First-principles data

C9H10NO12Tb (P-1) was studied in r2SCAN+rVV10, where its average volume of nitrogen atoms by Bader partitioning equals 12.2 Å³, its average volume of hydrogen atoms by Bader partitioning equals 2.2 Å³, its average volume of terbium atoms by Bader partitioning equals 13.2 Å³, its average volume of carbon atoms by Bader partitioning equals 7.1 Å³ and its average volume of oxygen atoms by Bader partitioning equals 16.8 Å³.
Within r²SCAN, Pt3B (#182) is found to have an average volume of platinum atoms by Bader partitioning of 16.5 Å³ and an average volume of boron atoms by Bader partitioning of 5.2 Å³.
Ba3In2Si3 (#63) was studied in r²SCAN, where its average volume of barium atoms by Bader partitioning equals 30.0 Å³, its average volume of indium atoms by Bader partitioning equals 25.9 Å³ and its average volume of silicon atoms by Bader partitioning equals 33.4 Å³.
BaNiCuGe (R3m) was studied in r²SCAN, where its average volume of barium atoms by Bader partitioning equals 28.9 Å³, its average volume of nickel atoms by Bader partitioning equals 17.6 Å³, its average volume of copper atoms by Bader partitioning equals 16.8 Å³ and its average volume of germanium atoms by Bader partitioning equals 22.3 Å³.
RhPTe (P21/c) was studied in r²SCAN, where its average volume of rhodium atoms by Bader partitioning equals 16.5 Å³, its average volume of phosphorus atoms by Bader partitioning equals 17.0 Å³ and its average volume of tellurium atoms by Bader partitioning equals 24.3 Å³.
Within r²SCAN, K2Ca2(CO3)3 (#146) is found to have an average volume of potassium atoms by Bader partitioning of 19.6 Å³, an average volume of calcium atoms by Bader partitioning of 11.7 Å³, an average volume of carbon atoms by Bader partitioning of 3.2 Å³ and an average volume of oxygen atoms by Bader partitioning of 15.4 Å³.
CuTi4S8 (#216) was studied in r²SCAN, where its average volume of copper atoms by Bader partitioning equals 13.2 Å³, its average volume of titanium atoms by Bader partitioning equals 8.9 Å³ and its average volume of sulfur atoms by Bader partitioning equals 24.4 Å³.
Within r²SCAN, In5Sn (#12) is found to have an average volume of indium atoms by Bader partitioning of 26.5 Å³ and an average volume of tin atoms by Bader partitioning of 29.3 Å³.
Within r²SCAN, TaCo (#62) is found to have an average volume of tantalum atoms by Bader partitioning of 14.2 Å³ and an average volume of cobalt atoms by Bader partitioning of 14.2 Å³.
Within r²SCAN, Rb3TeO4F (#215) is found to have an average volume of rubidium atoms by Bader partitioning of 28.4 Å³, an average volume of tellurium atoms by Bader partitioning of 14.0 Å³, an average volume of oxygen atoms by Bader partitioning of 21.0 Å³ and an average volume of fluorine atoms by Bader partitioning of 19.8 Å³.
Ba6AgIn3 (#11) was studied in r²SCAN, where its average volume of barium atoms by Bader partitioning equals 34.5 Å³, its average volume of silver atoms by Bader partitioning equals 46.1 Å³ and its average volume of indium atoms by Bader partitioning equals 49.7 Å³.
Within r²SCAN, ScZrRhPd (F-43m) is found to have an average volume of scandium atoms by Bader partitioning of 10.5 Å³, an average volume of zirconium atoms by Bader partitioning of 14.0 Å³, an average volume of rhodium atoms by Bader partitioning of 24.0 Å³ and an average volume of palladium atoms by Bader partitioning of 22.4 Å³.